When IrAl (CsCl prototype), Σ3 (112)[1-10] symmetric tilt grain boundary, Ni on Ir site (substituting for Ir 1.4 Å from the boundary plane, one solute atom per 0.88 nm²) is calculated with DFT-r2SCAN (remark: not checked against measurements), the segregation energy from a substitutional site in bulk IrAl (negative if bound) is -0.32 eV.